Calculated properties

r²SCAN predicts that Ta substituting for Ru at the Σ3 (111)[1-10] symmetric tilt grain boundary in RuAl with the CsCl structure (Ru substitutional site, 2.6 Å off the boundary plane, 1 solute/0.62 nm²) (remark: not checked against measurements) has an energy of the segregated solute minus that of the solute on a substitutional site in bulk RuAl of -0.34 eV.